According to DFT (r2SCAN), F$_{6}$HgLiRb [#149] has an a of 5.391 angstrom and a lattice parameter c of 6.175 angstrom. According to DFT (r2SCAN), Ni at a substitutional site in Si-III (1 of 64 replaced) has an a of 6.623 angstrom, a mean dopant-site bond length (CN = 4) of 2.270 angstrom and a change in cell volume per atom of -1.081 %. At the PET-OMAD-S (machine-learned potential) level, C$_{2}$MoN$_{4}$RuTa$_{4}$ [#8] shows a Voigt–Reuss–Hill shear modulus of 77.28 GPa, a Hill-averaged Young's modulus of 210.2 GPa, a max. Γ phonon freq. (computed cell) of 714.6 cm^-1, a mixing enthalpy with respect to Pm Ta$_{2}$MoCN$_{2}$ and Pm Ta$_{2}$RuCN$_{2}$ of -1.075 meV/atom, an isotropic Poisson ratio (VRH) of 0.360 and a polycrystalline P-wave velocity of 5.391 km/s. At the rev-vdW-DF2 level, InAlS2 [C2/m] shows a N(E) within ~0.2 eV of E$_{F}$ of 0.066 states/eV per atom. According to PBEsol+DMFT, Fe$_{2}$HfO$_{6}$Pb [#38] (remark: not the ground state) has a largest long-lived d-shell local moment in the paramagnetic state of 4.690 Bohr magnetons and a maximum equal-time d-shell moment of 4.719 Bohr magnetons. At the HSE12 level, a neutral Ag-on-Rh antisite defect in AgBa$_{8}$Rh$_{3}$ [#166] (24-site supercell) shows a N(E) within ~0.4 eV of E$_{F}$ of 0.501 states/eV per atom. At the AM05 level, the (101) surface plane of Ba$_{5}$In$_{4}$Mg$_{4}$ [#12] (4.7 Å thick) shows an electron work function of 1.10 eV. According to DFT-PBEsol, Al$_{4}$IrNiRu$_{4}$ [#99] has a N(E) within ~0.2 eV of E$_{F}$ of 0.803 states/eV per atom, a Voigt–Reuss–Hill shear modulus of 111.0 GPa, a Hill-averaged Young's modulus of 287.1 GPa, a C11 of 332.0 GPa, a C12 of 170.6 GPa and a C13 of 192.1 GPa. At the DFT (r2SCAN) level, a neutral Nb-on-Ga antisite defect in GaNbZn$_{2}$ [#123] (32-site supercell) shows a N(E) within ~0.4 eV of E$_{F}$ of 0.280 states/eV per atom. At the optPBE-vdW level, a neutral C interstitial in Ca2Pt4NiGe3 [P-4m2] (30-atom cell, from the pure elements) (remark: doubtful: it includes the strain energy of another functional's geometry) shows a defect formation energy of 2.53 eV. According to DFT (LDA), the (001) surface plane of GeKTe$_{3}$ [#2] (6.5 Å thick) has an EA of 3.65 eV. According to DFT (r2SCAN), AsGaInN [#160] has a ΔE$_{f}$ of -0.05 eV atom⁻¹. According to MACE-MPA-0+D3(BJ) (machine-learned potential), Cu incorporated on the Ag sublattice in AgNO$_{3}$ [#167] (1 of 6 replaced) has a ΔE$_{sub}$ of 0.11 eV. At the WC level, Ca$_{2}$Ge$_{4}$InLa$_{2}$Sn [#10] (remark: doubtful: it includes the strain energy of another functional's geometry) shows a ΔE$_{f}$ of -0.73 eV atom⁻¹. According to DFT (r2SCAN), a neutral O vacancy (site 2 of 2) in La$_{3}$LuO$_{6}$ [#148] (40-site supercell) has a calculated largest gap near E$_{F}$ of 3.072 eV and a calculated electronic gap between occupied and empty levels of 1.085 eV. At the hybrid DFT (HSE06) level, the (100) surface plane of CuFeZr$_{3}$ [#12] (7.8 Å thick) (remark: doubtful: it includes the strain energy of another functional's geometry) shows a specific surface energy of 1.78 J/m². At the CAM-B3LYP level, Te incorporated on the Br sublattice (4-fold site) in Br$_{5}$Cs$_{2}$Li$_{3}$ [#12] (1 of 15 replaced) (remark: doubtful) shows a calculated largest gap near E$_{F}$ of 4.553 eV. At the DFT (r2SCAN) level, the (11$\bar{2}$0) surface plane of LaO$_{6}$SbSn [#149] (5.3 Å thick) shows an EA of 4.39 eV. According to PBEsol+D3(BJ), InGa5Sb3BiAs2 [Pm] has a calculated bandgap energy of 0.00 eV. According to LDA+U, In incorporated on the Zr sublattice in O$_{7}$V$_{2}$Zr [#205] (1 of 4 replaced) has a net μ$_{spin}$ per cell of 0.996 Bohr magnetons and a largest on-site spin moment of 0.067 Bohr magnetons. At the MACE-MPA-0+D3(BJ) (machine-learned potential) level, C substituting for N (site 6 of 8) in YScN2 [Pmm2] (1 in 16) shows a ΔE$_{sub}$ of 3.77 eV. According to vdW-DF3-opt2, Au5Cu3 [Cmmm] has a N(E) within ~0.4 eV of E$_{F}$ of 0.289 states/eV per atom. According to HISS, the (001) surface plane of AsAu$_{2}$RbS$_{4}$ [#23] (8.6 Å thick) has an ionisation energy of 6.60 eV. According to DFT (r2SCAN), InLa$_{7}$ [#225] has a N(E) within ~0.4 eV of E$_{F}$ of 1.385 states/eV per atom. At the DFT-PBEsol level, CuIrS$_{3}$ [#12] shows a ΔE$_{f}$ of -0.33 eV atom⁻¹. According to PBEsol+DMFT, a (001) film of VSiO3 (about 10 Å thick (on the ordered crystal's own axes)) (remark: not the ground state) has a largest long-lived d-shell local moment in the paramagnetic state of 2.926 Bohr magnetons and a maximum equal-time d-shell moment of 3.006 Bohr magnetons. According to vdW-DF2, the (110) surface plane of Al$_{5}$CuRu$_{4}$ [#83] (9.3 Å thick) has an electron work function of 4.62 eV. According to r2SCAN+rVV10, the (001) surface plane of Co$_{5}$Ga$_{6}$Mn [#71] (6.0 Å thick) (remark: doubtful: it includes the strain energy of another functional's geometry) has a specific surface energy of 1.68 J/m². At the DFT (r2SCAN) level, Sb incorporated on the Bi sublattice in Ba$_{2}$BiNbO$_{6}$ [#12] (1 of 4 replaced) shows an a of 10.49 angstrom, a lattice parameter b of 6.062 angstrom, a lattice parameter c of 6.149 angstrom, a mean dopant-site bond length (CN = 6) of 2.349 angstrom and a change in cell volume per atom of 0.909 %. At the TM level, the (100) surface of BaNi2Si [Pmmn] (10.0 Å film) (remark: doubtful: it includes the strain energy of another functional's geometry) shows a specific surface energy of 1.36 J/m². According to DFT-PBEsol, CdSe [#136] has an absorption edge at α = 10 μm⁻¹ of 2.410 eV, a refractive index at a wavelength of 193 nm of 2.089 and an imaginary part of the refractive index at 193 nm of 1.880. As measured, CdSe (P63mc) has a refractive index of 2.5 (300 K). At the DFT-PBEsol level, the (110) surface plane of half-Heusler HfRuSb (17.7 Å thick) shows a specific surface energy of 1.62 J/m².